Calculations on Si3GeSn2 (I-4m2) (at 3 GPa) with PBEsol yield a V/N of 24.0 Å3/atom.